DFT results

crystal & symmetry & functional & volume [Å³/atom] \\
\hline
Zr$_2$Ti$_3$WC$_6$ & #123 & r2SCAN & 11.2 \\